Calculated properties

Compound	Space group	Case	Theory	E_surf [J/m2]
(111)-oriented cubic Pd₆Ag₂B surface	Fm3̄m, #225	18.5 Å thick film	DFT-PBEsol	1.4